First-principles data

PBE predicts that Mg$_2$GeO$_4$ in No. 164 (uniaxial [11$\bar{2}$0] strain of +1.6%, laterally clamped) has an electron band mass of 0.37 m_0. GLLB-SC gives Al$_2$BN$_3$ in No. 186 (under an applied pressure of 12 GPa) an electron band mass of 0.52 m_0.